## PbCdSe2 (P4/mmm)
DFT (LDA) results
remark: doubtful: it includes the strain energy of another functional's geometry
formation energy: -0.41 eV/atom

## CsB3S5 (P1, No. 1), -1.5% uniaxial strain along [100]
optB88-vdW results
calculated band gap: 2.44 eV

## BeHg3S4 (P-43m, No. 215), -1.2% biaxial strain in the (001) plane
DFT-r2SCAN results
volume: 22.4 Å³/atom

## Sn2GePb5 (Imm2)
DFT-HSE06 results
remark: doubtful: it includes the strain energy of another functional's geometry
formation energy: 0.22 eV/atom

## Ta2HfGe3C6 (P3m1, No. 156)
DFT-PBEsol results
formation energy: 0.28 eV/atom

## Ti4AuC2As (P-6m2, No. 187)
DFT-r2SCAN results
density of states within about 0.2 eV of the Fermi level: 0.672 states/eV per atom

## V3Se4 (P-1, No. 2), -1.5% uniaxial strain along [001]
DFT-r2SCAN results
remark: doubtful: it relaxed to a cell whose proportions differ from the given one's by over 8%
largest spin moment on one atom: 2.369 μB
energy relative to the unstrained cell: 1.804 meV/atom
uniaxial stress, positive in tension: -1.831 GPa

## Pt3Cu2 (R-3m)
DFT-PBEsol results
elastic constant C33: 355.5 GPa
elastic constant C44: 58.58 GPa
Poisson's ratio (Hill average): 0.342
longitudinal speed of sound in a polycrystal: 4.543 km/s
transverse speed of sound in a polycrystal: 2.225 km/s
elastic Debye temperature: 310.6 K

## AgSn2Se3 (Immm, No. 71), +2% biaxial strain in the (001) plane
DFT-r2SCAN results
density of states within about 0.2 eV of the Fermi level: 0.352 states/eV per atom
energy relative to the unstrained cell: 5.510 meV/atom
mean in-plane stress, positive in tension: 1.835 GPa

## Ag2CoSnS4 (I-4, No. 82), +1% biaxial strain in the (001) plane
AK13 results
largest spin moment on one atom: 2.423 μB

## Zr3Ir (Pm-3n)
DFT-r2SCAN results
density of states within about 0.2 eV of the Fermi level: 1.214 states/eV per atom

## Hf4AuCu2Ga (R-3m, No. 166)
HSEsol results
density of states within about 0.2 eV of the Fermi level: 0.604 states/eV per atom

## InGa2 (I4/mmm, No. 139)
DFT-r2SCAN results
lattice constant a: 3.382 Å

## RbPbAs (P63mc, No. 186)
PET-MAD-S 1.6+D3(BJ) (machine-learned potential) results
remark: without LO-TO splitting
highest zone-center phonon: 182 cm-1

## hafnium tritelluride (P4/nmm, No. 129)
MS2 results
remark: doubtful
density of states within about 0.2 eV of the Fermi level: 0.635 states/eV per atom

## In2Al3PAs4 (Imm2, No. 44), +3% biaxial strain in the (001) plane
DFT-HSE06 results
calculated band gap: 1.77 eV